We ran LAK on r2SCAN geometries on an O atom (bonded to 1 In and 2 Ga; 3.39 Å from the defect) at interstitial H (charge -1; as H on metal; nearest metals Ga at 1.6 Å, Zn at 2.5 Å, Zn at 2.8 Å, Ga at 3.1 Å and Ga at 3.2 Å) in amorphous InGaZnO4 generated with a cooling rate of 270 K/ps (remark: such values missed their lab check; a learned potential made the glass; usually not the lowest form at this charge) and found that its ¹⁷O quadrupole coupling C_Q (eQV_zz/h) is 4.40 MHz.